DFT results

crystal & space group & case & method & remark & computed energy gap [eV] \\
\hline
La$_2$Cr$_2$O$_3$Se$_2$ & I4/mmm & constrained to the La$_2$Cr$_2$O$_3$S$_2$ lattice & HSE06 hybrid DFT & doubtful & 0.82 \\
Fe$_3$Al$_2$Pb & P$\bar{6}$m2 & - & HSE06 hybrid DFT & - & 0.00 \\
Mg$_2$TiO$_4$ & C2/m & - & HSE06 hybrid DFT & - & 4.41 \\
YCuSe$_2$ & P3m1 & - & DFT (PBEsol) & - & 0.95 \\
InAl2N3 & Imm2 & - & HSE06 hybrid DFT & - & 2.93 \\
PdPbF6 & R-3 & - & HSE12s & doubtful: it relaxed to a cell whose proportions differ from the given one's by over 8% & 3.50 \\
LuCu$_4$In & F$\bar{4}$3m & (001) in-plane biaxial strain of +2.4% & r2SCAN+SOC & - & 0.00 \\
ordered Cd$_{0.75}$Zn$_{0.25}$Se & I$\bar{4}$2m & - & DD-RSH-CAM & - & 2.05 \\